DFT results

- an antiparallel bilayer of boron phosphide in Ab Ac stacking, sites lettered from the bottom, anions in capitals: LDA (remark: not checked against measurements) energy relative to Ab Ba stacking -16.22 meV per unit cell, interlayer distance between facing atomic planes 3.786 angstrom